Computed values

transition-state theory on optB88-vdW//r2SCAN+rVV10 (no better than guessing on published processes) run on bare TiN(100) versus amorphous SiO2 with 4.1 OH per nm², initial uptake of tricarbonyl(trimethylenemethane)ruthenium after the inhibitor ethanol (100 Pa; a full layer wherever it stays), precursor at 10 Pa (remark: r2SCAN+rVV10 missed its lab check on sticking probabilities; first steps on ideal surfaces, not a film's selectivity; one patch of a glass that a learned potential made; the limits are for a further step that takes 1 s or no time; the reference surface relaxed to a lower form; the slab has a lower form; this approach missed its lab check on selectivity; uptake on TiN(100) may be too low) finished: lower limit of log10 of the uptake rate on TiN(100) over that on SiO2 (250 °C) = -20.4, lower limit of log10 of the uptake rate on TiN(100) over that on SiO2 (350 °C) = -18.9, upper limit of log10 of the uptake rate on TiN(100) over that on SiO2 (250 °C) = -18.1, upper limit of log10 of the uptake rate on TiN(100) over that on SiO2 (350 °C) = -12.7